| formula | space group | case | theory | remark | isotropic HFCC of titanium-47 [MHz] | ⁴⁷Ti anisotropic hyperfine coupling b (A∥ = a + 2b) [MHz] | ⁴⁷Ti quadrupolar coupling constant [MHz] | EFG asymmetry parameter η | spin density integrated over the atom's Voronoi cell [electrons] | spin-up minus spin-down s occupation in the atom's PAW sphere [electrons] |
|---|---|---|---|---|---|---|---|---|---|---|
| tetragonal STO | I4/mcm | strontium–oxygen divacancy, charge +1, spin 1/2, on the O site with 4 Sr and 2 Ti at a mean 2.49 Å, about C1 symmetry, nucleus: Ti with 5 O at 1.76 to 1.93 Å, 1.93 Å from the atom with the most spin | hybrid DFT (HSE06) | this charge is never the stable one; some of the distortion may be the host's own | 5.78 | -0.12 | 54.8 | 0.10 | -0.043 | -0.002 |